Simulation summary

- (112)-oriented Pt₅CdSi surface [P4/mmm]: r²SCAN work function Φ 5.2 eV
- ScZr₁₆Si₇ [I422]: r²SCAN V/N 20 Å³ per atom
- AuSb [Pmma]: r²SCAN+rVV10 (remark: relaxed again into space group Cmmm) average vacancy-set energy 0.93 eV
- Mg2Mn3O8 [P63mc]: HSE calculated band gap 3.2 eV
- Sn5Se6 [C2/m]: r²SCAN+rVV10 V/N 27 Å³ per atom
- Ca2SnSe4 [Pnma]: r²SCAN K0 36 GPa
- orthorhombic zinc silicon nitride: TASK calculated band gap 4.6 eV
- Gd₃AlO₆ [Cmc2₁], point defect Znᵢ: r²SCAN E_bind (single Zn interstitial) -4.68 eV, insertion voltage V_ins (one Zn atom added) -2.34 V, relaxation volume Ω_rel of an interstitial zinc atom 16.1 Å³, net spin moment change of the simulation cell after inserting one zinc atom 0.00 μB
- TiNb₆Mo₃ [P2₁/m]: r²SCAN E_form -0.1 eV per atom
- Fe8Al3 [R-3m]: GGA-PBEsol density 7.05 g cm⁻³, energy relative to the most stable decomposition products 18 meV atom⁻¹, N(EF) 0.90 per eV per atom
- zeta-Fe2N-type ditungsten carbide, point defect Heᵢ: GGA-PBEsol E_bind (single He interstitial) -4.62 eV, relaxation volume Ω_rel of an interstitial helium atom 4.8 Å³, net spin moment change of the simulation cell after inserting one helium atom 0.00 μB
- ZnBe₂Se₃ [Fdd2]: r²SCAN+rVV10 interband spacing to the next-higher band at the electron band edge 0.55 eV, smallest separation ΔE_min to the next band for near-edge hole states 0.00 eV, lowest hole effective mass in any crystal direction 0.44 mₑ, maximum eigenvalue of the hole effective-mass tensor 1.13 mₑ, depth of the highest opposite-spin valence state below the valence band maximum 0.00 eV, energy separation between the highest and second-highest valence bands at the VBM k-point 0.02 eV
- FeNi₇ [Fm-3m], point defect Siᵢ: r²SCAN relaxation volume Ω_rel of an interstitial silicon atom 19.1 Å³, net spin moment change of the simulation cell after inserting one silicon atom -1.88 μB
- Cu₂GeTeS₂ [Cmc2₁]: r²SCAN V/N 21 Å³ per atom
- InGeTe [R-3m]: r²SCAN+rVV10 V/N 31 Å³ per atom
- (110)-oriented AgZn₂GaS₄ surface [I-42m]: r²SCAN+rVV10 electron affinity (semilocal DFT) 4.17 eV, depth of the valence band maximum below the vacuum level in semilocal DFT 6.22 eV
- (010)-oriented Ba₄Si₂O surface [P2₁/m]: RPBE N adsorption energy (RPBE) -0.74 eV
- Sr₃EuO₄ [Cmmm]: r²SCAN+rVV10 magnetic moment 0.9 μB per atom
- (001)-oriented Cu₂MgGeSe₄ surface [I-42m]: r²SCAN IP 5.0 eV
- Sc₃Mg₃Pd₂ [P-62m]: r²SCAN V/N 21 Å³ per atom
- Ca₇ZnSc₁₆Se₃₂ [C2/m]: r²SCAN V/N 25 Å³ per atom
- (001)-oriented La₂Ti₃O₉ surface [Pmmm]: r²SCAN (remark: may be polar) surface energy 1.1 J/m²
- CoTh₅Se₄ [I4/m]: r²SCAN density 9.72 g cm⁻³, energy relative to the most stable decomposition products 8 meV atom⁻¹, cohesive energy of the solid 5.91 eV per atom, N(EF) 0.57 per eV per atom
- Cu2ZnSiTe2Se2 [C2], Sc on Si's site: the study of a defect (r²SCAN, against HSE06's band edges) E_f(defect) at EF = (EV + EC)/2 for the most favorable chemical potentials 1.16 eV